Simulation summary

Calculations on substitutional carbon on the nitrogen site neighboring substitutional oxygen on the nitrogen site in c-BN (Cs geometry, charge q = 0) with RPBE at r²SCAN's lattice yield a ⟨d(C–B)⟩ over 4 B neighbors of the defect C of 1.549 Å and a ⟨d(O–B)⟩ over 3 B neighbors of the defect O of 1.618 Å.